Computed values

With r2SCAN, we obtain for CsNdZnTe₃(011) surface (Cmcm, #63) a γ_surf of 0.29 J m⁻².